Simulation summary

compound	space group	method	shear modulus times atomic spacing, normalized by the random-phase approximation (RPA) surface energy
Ni2CuSi	#123	derived from r2SCAN, and from the RPA on the lowest face (on RPBE's orbitals, with r2SCAN's relaxation)	7.4